DFT results

PdNiGe [P4/nmm], Bi substituting for Ni, 1 in 8 by BEEF-vdW (remark: doubtful: it includes the strain energy of another functional's geometry) => substitutional energy 4.17 eV
TaNb2(010) surface [Cmmm], 20.8 Å thick by LDA => density of states within about 0.2 eV of the Fermi energy 1.464 states/eV per atom
Na2FeSe2 [Ibam], neutral Se vacancy, 30-atom cell, from the pure elements by PBEsol (remark: not the ground state) => defect formation energy 2.88 eV
In5Ga2P3As4 [Cm], neutral In vacancy (site 3 of 5), 42-atom cell by PBEsol (remark: doubtful: the moment doesn't fit the electron count, so bands are partly filled on this k-mesh) => total spin magnetic moment of the cell 0.542 μB, maximum site-projected spin moment 0.097 μB
Hf2TaSn2Se10 [C2/m], sheet, 1 ML by PBEsol => density of states within about 0.2 eV of the Fermi energy 0.159 states/eV per atom
rhombohedral BaBiO3 [R-3], Mo substituting for Bi (site 2 of 2), 1 in 6 by LDA (remark: doubtful: it includes the strain energy of another functional's geometry) => substitutional energy -5.60 eV
TiPt2Al [P4/mmm], Al_Ti^0, -1% biaxial strain in the (001) plane, 48-atom supercell by PBEsol => average outward displacement of the defect's nearest neighbors 0.008 Å, displacement d_max of the most displaced host atom 0.053 Å
Hf4Nb2Al3C3 [C2/c], V_C^0 (site 2 of 2), 24-atom simulation cell by HSE06 => density of states within about 0.4 eV of the Fermi energy 0.378 states/eV per atom
niobium disulfide (NbS2) [R3m] by vdW-DF2 => average volume per atom 21.8 Å³/atom
SrAlSiH [P3m1], (11-20) surface, 4.2 Å film by HSE06 => film thickness measured between the outermost atomic centers 4.467 Å, closest atom–atom distance 1.672 Å
V3C [Cmcm], (110) surface, 8.4 Å film by optB88-vdW (remark: doubtful: it includes the strain energy of another functional's geometry) => surface formation energy 3.55 J m⁻²
CaRhGe3 [I4mm], Mg_Ca, on 1 of 5 sublattice sites by optB88-vdW => density of states within about 0.4 eV of the Fermi energy 0.375 states/eV per atom
BaAgZn2 [R-3m], (11-20) surface, 6.7 Å film by HISS+SOC => density of states within about 0.2 eV of the Fermi energy 0.521 states/eV per atom
Ca2LaZn3 [P4/mmm] by r2SCAN => heat of formation -0.26 eV per atom
Sr2Ir3Rh [R-3m], V_Sr^0, 24-atom simulation cell, with respect to the elemental phases by r2SCAN+SOC => defect formation energy 3.13 eV
Cu3SbSe4 [P-43m], I_Se, on 1 of 16 sublattice sites by vdW-DF3-opt1 (remark: doubtful: it includes the strain energy of another functional's geometry) => substitutional energy -0.02 eV
Y2Pt9Sb [P4/mmm], Bi_Sb, on 1 of 4 sublattice sites by r2SCAN+SOC (remark: doubtful: it includes the strain energy of another functional's geometry) => substitutional energy 0.95 eV
MgCdSSe [Pm], (010) surface, 14.6 Å film by LDA => calculated band gap 1.75 eV
Zr8Bi(001) surface [I4/mmm], 8.4 Å thick by r2SCAN => density of states within about 0.2 eV of the Fermi energy 1.383 states/eV per atom
Bi2Ge2O7(110) surface [C2/m], 17.0 Å thick by r2SCAN => ionization energy 6.42 eV
Cu2Sb3(10-11) surface [R-3c], 11.2 Å thick by LDA => density of states within about 0.2 eV of the Fermi energy 0.412 states/eV per atom
Ta8BP3 [P422] by PET-MAD-S 1.6 (machine-learned potential) => bulk elastic modulus 219 GPa
CdZn5S5Se [Cm], P_S (site 1 of 5), on 1 of 15 sublattice sites by HSE06 (remark: doubtful: it includes the strain energy of another functional's geometry) => substitutional energy 2.77 eV
TlCrF6 [R-3], V_F^0, 32-atom simulation cell by HSE06 => calculated energy gap between occupied and unoccupied states 1.372 eV, total spin magnetic moment of the cell 11 μB, maximum site-projected spin moment 2.857 μB
Sr4Mg3Al [P4/mmm], neutral Mg vacancy (8-fold site), 32-atom cell, from the pure elements by PBEsol (remark: doubtful) => defect formation energy 0.60 eV
PtAgBi2O6 [R3] by r2SCAN => density of states within about 0.4 eV of the Fermi energy 0.303 states/eV per atom
CdI2-type zirconium ditelluride, Sb_Zr, on 1 of 9 sublattice sites by r2SCAN+D3(BJ) => substitutional energy 3.28 eV
BeHg2Te3(100) surface [Cmc2_1], 19.6 Å thick by r2SCAN => calculated direct band gap 1.197 eV
CuHgF5 [P-1], Hg_Cu^0, 28-atom simulation cell by r2SCAN (remark: doubtful: the moment doesn't fit the electron count, so bands are partly filled on this k-mesh) => calculated largest energy gap near the Fermi level 1.125 eV, calculated energy gap between occupied and unoccupied states 0.000 eV
Co5NiCu10 [Amm2] by r2SCAN => average volume per atom 11.3 Å³/atom
HgO [C2/c], Ag substituting for Hg, 1 in 18 by vdW-DF-C09 => total spin magnetic moment of the cell 1 μB, maximum site-projected spin moment 0.352 μB
CaGe2O5 [P-1], Hf_Ca, on 1 of 4 sublattice sites by vdW-DF-C09 (remark: doubtful: it includes the strain energy of another functional's geometry) => substitutional energy 1.04 eV